First-principles data

formula  case  method  remark  result
free-standing θ-Al₂O₃(2̄01) slab (C2/m) with 6 cation layers  indexed on a 11.8 × 2.9 × 5.6 Å cell, 2×1 cell, with 4 H2O taken up on each face per 41 Å² cell  r2SCAN+rVV10  not checked against measurements  change from the bulk in the spacing between cation layers 1 and 2 (counted from the surface, mean of both faces) 0.1 %; change from the bulk in the spacing between cation layers 2 and 3 (counted from the surface, mean of both faces) 0.4 %; change from the bulk in the spacing between cation layers 3 and 4 (counted from the surface, mean of both faces) 0.1 %
EtSH/TaC(100) (clean surface)  coverage 0.78 per nm², intact  vdW-DF2  -  shortest bond from adsorbate S to surface Ta 2.81 Å
the aqueous cleavage of the Si-O bond of Si(OSi(OH)3)2(OH)-OSi(OH)3 (a cluster model of SiO2) by H3PO4  3 further explicit waters, etchant at 1 mol/L, associative path  LC-ωPBE-D3(BJ)/SMD//B3LYP-D4  this method missed its lab check  Gibbs energy barrier at 25 °C (largest rise from the reactants or any minimum reached first) 66.8 kJ/mol; log10 of the Eyring rate per bond in s⁻¹ (25 °C, 1 mol/L of etchant) 1.1
near-interface dangling-bond defect on a C atom bonded to three Si atoms, in SiO₂ on the polar (0001)/(000-1) surfaces of 4H-SiC  0.8 Å into the 4H-SiC from interface 2, the C face, (000-1), of 4H-SiC against SiO2, total charge 0, reaction: C-H + HCl → C-Cl + H2  r2SCAN  one path at one site in one model; an end point may not be fully relaxed; the reactants have a lower arrangement; the products have a lower arrangement; only H's modes are counted; not checked against measurements  zero-point correction to the forward barrier (with hydrogen) -0.176 eV; zero-point correction to the forward barrier (with deuterium) -0.125 eV; zero-point correction to the reverse barrier (with hydrogen) -0.173 eV; zero-point correction to the reverse barrier (with deuterium) -0.123 eV; zero-point correction to the reaction energy (with hydrogen) -0.003 eV; zero-point correction to the reaction energy (with deuterium) -0.002 eV
SiHCl₃* dissociation to SiHCl₂* + Cl* over Si-precovered, Si-terminated TaSi₂(101̄2) (11.8 adatoms/nm²)  1.53 nm² cell  optB88-vdW//rev-vdW-DF2  the same calculation in rev-vdW-DF2 missed its lab check on clean surfaces' barriers; the clean surface's value is doubtful  energy of the transition state less that on the clean surface, both relative to the gas -0.04 eV
La-atom interstitial in amorphous SiCN:H film material with hydrogen concentration of 39 at.%  charge +1, Fermi level at mid-gap, mean over cells' lowest sites  PBEsol on r2SCAN geometries  not checked against measurements; the glass is a bond-switching model  solution energy (against bulk La) -0.71 eV
SiH4 adsorbed on Si-terminated NbSi2(10-12) precovered with 9.1 Cl per nm²  1.53 nm² cell  rev-vdW-DF2  the surface itself rearranges; an adsorbed state may be short-lived; the layer has a lower arrangement that the search missed; the search may have missed a lower arrangement of the layer; may include a further rebuilding of the surface  net Bader charge on the adsorbate 0.01 e; work function change on adsorption -0.03 eV; highest harmonic wavenumber of the adsorbate 2186 cm-1
amorphous multicomponent oxide with In, Ga and Zn cations in a mole ratio of 2:1:2  In atom (bonded to 6 O at 2.04 to 2.24 Å), defect-free, quenched sample 6  r2SCAN  such values missed their lab check, which had only other elements; a learned potential made the glass  quadrupole coupling C_Q of ¹¹⁵In -206 MHz; field-gradient asymmetry η 0.50